anti-NiAs-type NbN | rMGGAC | density of states within about 0.4 eV of the Fermi energy: 0.177 states/eV per atom